the third transition state in the aqueous cleavage of the Si-O bond of Si(NH2)2(OH)-OSiH3 (a cluster model of silicon oxynitride) by HF2⁻ with NH4⁺, 3 further explicit waters, etchant at 1 mol/L, its parts already together, associative path; at this point: Si-F forms by B3LYP-D4/C-PCM → Si-O distance (bond to the leaving group) 1.663 Å, magnitude of the imaginary frequency 94 cm-1, Si-F distance (forming bond) 2.579 Å, angle between the forming bond and the bond to the leaving group 170 degrees
gas-phase formation of Si(OH)₄ and HCl from SiCl(OH)₃ and H₂O by protonolysis by ωB97X-D3(BJ) → Si-O distance (new bond in the first product) 1.64 Å, Si-O Mayer bond order (new bond in the first product) 1.25, Hirshfeld charge on the Si in the first product 0.57 e, H-Cl distance (new bond in the second product) 1.28 Å, H-Cl Mayer bond order (new bond in the second product) 0.99
first intermediate in the aqueous cleavage of the Si-O bond of SiF3-OZr(OH)3 (a cluster model of a silicate of Zr) by water, 3 further explicit waters, in pure water, associative path; at this point: adduct by B3LYP-D4/C-PCM → Si-O distance (bond to the leaving group) 1.636 Å
the third transition state in the aqueous cleavage of the Si-O bond of Si(OH)2F-OSi(OH)3 (a cluster model of SiO2) by water, 2 further explicit waters, in pure water, associative path; at this point: H transfer by B3LYP-D4/C-PCM → Si-O distance (bond to the leaving group) 1.840 Å, magnitude of the imaginary frequency 521 cm-1
second TS of F⁻-induced Si–O bond scission in aqueous SiF₃-OSiH₃ (a molecular model of SiO₂), 2 further explicit waters, etchant at 1 mol/L, associative path; at this point: Si-O forms by B3LYP-D4/C-PCM → Si-O distance (bond to the leaving group) 1.652 Å, magnitude of the imaginary frequency 83 cm-1, Si-O distance (forming bond) 2.860 Å, angle between the forming bond and the bond to the leaving group 179 degrees
first transition state in the aqueous cleavage of the Si-O bond of Si(OH)F2-OSi(OH)3 (a cluster model of SiO2) by HF with H3PO4, 3 further explicit waters, etchant at 1 mol/L, its parts already together, associative path; at this point: Si-F forms and H transfer by B3LYP-D4/C-PCM → Si-O distance (bond to the leaving group) 1.614 Å, magnitude of the imaginary frequency 324 cm-1, Si-F distance (forming bond) 2.209 Å, angle between the forming bond and the bond to the leaving group 84 degrees
H2O + Si(OH)₂F-OSiH₃ (SiO₂ cluster model) in water, fourth transition state of Si-O bond cleavage, 4 further explicit waters, in pure water, associative path; at this point: Si-O breaks by B3LYP-D4/C-PCM → Si-O distance (bond to the leaving group) 2.182 Å, magnitude of the imaginary frequency 112 cm-1
the intermediate in the aqueous cleavage of the Si-O bond of Si(OH)3-OH by F⁻, 6 further explicit waters, etchant at 1 mol/L, associative path; at this point: adduct by B3LYP-D4/C-PCM → Si-O distance (bond to the leaving group) 1.735 Å, Si-F distance (new bond) 1.749 Å, angle between the new bond and the bond to the leaving group 179 degrees